HfZrSnTe6 in P3m1
functional: HSE
calculated band-gap energy: 0.00 eV

Ti4PAsSb2 in P2/m
functional: GGA-PBEsol
calculated band-gap energy: 0.00 eV

Fe2CoNiB4 in Amm2, -1% biaxial strain in the (010) plane
functional: GGA-PBEsol
calculated band-gap energy: 0.00 eV

PbBi2S4 in R-3m, -2% biaxial strain in the (0001) plane
functional: evGW@r2SCAN
calculated band-gap energy: 1.36 eV

K2NiF4-type Ca2GeO4, +1.5% biaxial strain in the (001) plane, other dimensions held
functional: r²SCAN
calculated band-gap energy: 3.63 eV

cesium osmium fluoride CsOsF6 in R-3m, +0.5% uniaxial strain along [1-100]
functional: DD-RSH-CAM
calculated band-gap energy: 8.18 eV

PSiF7 in P-1
functional: B3LYP
calculated band-gap energy: 5.53 eV

ilmenite NiTiO3 in R-3, at 8 GPa
functional: r2SCANh
calculated band-gap energy: 3.39 eV